Calculations on H_i in low-density a-InGaZnO4 (ρ = 5.24 g/cm³) (In–H configuration (2.29 Å), 2.36 Å between H and the closest O, charge state q = 0) with r2SCAN (remark: a learned potential made the glass) yield a net Bader charge of H of -0.04 e.